Calculations on substitutional Be (Be_Si) in diamond cubic elemental silicon [Fd-3m, #227] (charge -1, spin 1/2, about C3v symmetry, nucleus: Si with 1 Be at 2.20 Å and 3 Si at 2.35 to 2.37 Å, 3.65 Å from the atom with the most spin, mean of 3 alike) with r2SCAN on HSE06 geometries (remark: probably depends on the cell's size) yield a Voronoi spin population of the atom of 0.022 electrons.